First-principles data

With r²SCAN, we obtain for SrN in C2/m a net moment of 0.00 μB/atom.